Compound & System & Functional & Remark & Result \\
\hline
α-cristobalite SiO₂(101) terminated by 4.9 non-geminal single silanol groups per nm² & reaction O-MoCl4* + H2S → O-MoCl3(SH)* + HCl (co-reactant's ligand exchange; following O-H* + MoCl5 → O-MoCl4* + HCl; the grafted Mo is bonded to one O of the surface), surface supercell of 1.63 nm² & RPBE//r²SCAN+rVV10 & r2SCAN+rVV10 missed its lab check on barriers & kinetic barrier, largest minimum-to-TS energy rise 0.69 eV; energy of the transition state above the separated reactants 0.71 eV; back-reaction barrier (largest minimum-to-saddle climb) 0.66 eV \\
β-Si3N4(0001) with 6.0 NH2 and 6.0 NH per nm² & reaction N-H* + Ta(NtBu)(NMe2)3 → N-Ta(NtBu)(NMe2)2* + HNMe2 (first ligand exchange), 1.50 nm² cell & rev-vdW-DF2//r²SCAN+rVV10 & r2SCAN+rVV10 missed its lab check on barriers & ΔE‡ relative to the adsorbed reactants 0.79 eV; ΔETS (vs. separated reactants) 0.01 eV; reverse barrier from the adsorbed products 0.58 eV; maximum rise in energy from any state to a later one on the full reaction and desorption profile 0.79 eV \\
clean Si(001)-2×1 with its top two layers of Ge & reaction SiH4(g) → SiH3* + H* (dissociative adsorption) at the two atoms of one dimer (bare Ge and bare Ge), surface supercell of 2.36 nm² & HSE06-D3(BJ)//r²SCAN+rVV10 & r2SCAN+rVV10 missed its lab check on barriers & activation energy with respect to the adsorbed reactant 0.80 eV; overall reaction barrier, maximum energy rise from any state to a subsequent state 0.80 eV \\
Si(111) with one Cl bonded to every outermost Si atom & etch step (*Si)3SiCl + H2O(g) + H2O(g) → (*Si)3Si(OH) + HCl(g) + H2O(g) (H2O replacing Cl, with a second H2O as the proton's relay), cell area 1.15 nm² & RPBE//r²SCAN+rVV10 & r2SCAN+rVV10 missed its lab check on barriers & reaction barrier with respect to the adsorbed reactant 1.71 eV; ΔETS (relative to the separated reactants) 1.62 eV; reverse barrier from the adsorbed products 1.78 eV \\
Ge(100)-(2×1):I with one I on each dimer atom & etch step Cl2(g) → Cl (on a further I) + Cl (on the site's own Ge), with none of the surface's bonds parted, and I-I formed (the first reaction of Cl2 near the Ge-Ge dimer bond of (*Ge)2(*GeI)GeI), cell area 1.28 nm² & HSE06-D3(BJ)//r²SCAN+rVV10 & r2SCAN+rVV10 missed its lab check on barriers; a lower path may exist; another bond may react more easily & reaction barrier with respect to the adsorbed reactant 1.19 eV; ΔETS (relative to the separated reactants) 0.93 eV; reverse barrier 0.57 eV; overall activation energy, taken as the largest climb from any state to a later one 1.19 eV \\
AlN(101̄0) slab, otherwise clean & reaction In(CH3)2* + H* → InCH3* + CH4(g) (elimination from an adsorbed fragment; the group's CH3 leaves with the other site's H) at two bonded surface atoms (Al-H and N-In(CH3)2), simulation cell of area 1.23 nm² & HSE06-D3(BJ)//r²SCAN+rVV10 & not checked against measurements; a higher saddle may lie on the way; the forward barrier counts from a state in which a bond has already changed; the saddle covers only a later part of the step; the surface rearranged as it relaxed & energy barrier from the path's initial state 1.45 eV \\
fluorine-passivated α-Al₂O₃(0001) with 10.2 fluorine atoms per nm² & ligand transfer F* + Al(CH3)3 → CH3* + AlF(CH3)2, which hands CH3 to a top Al atom (originally bonded to 2 O and 2 F; already with 2 CH3 in place of as many F), cell area 1.37 nm² & RPBE//r²SCAN+rVV10 & r2SCAN+rVV10 missed its lab check on barriers; a lower path may exist; the barrier may be largely the molecule's release from another site; the starting surface has a lower form & reaction barrier with respect to the adsorbed reactant 2.20 eV; ΔETS (relative to the separated reactants) 2.21 eV; reverse barrier from the adsorbed products 0.21 eV \\
otherwise clean InN(10-10) & reaction H2(g) + C2H5* → H* + C2H6(g) (exchange with a surface group; the molecule's H atom bonds to the surface group's C atom, and the rest of the molecule stays on the surface) at a surface In atom, a neighbouring N bears H, 1.61 nm² cell & RPBE//r²SCAN+rVV10 & not checked against measurements & activation energy with respect to the adsorbed reactant 1.09 eV; energy of the transition state above the separated reactants 1.13 eV; reverse barrier from the adsorbed products 1.21 eV; maximum uphill energy along the full pathway through desorption, from any state to any later one 1.13 eV \\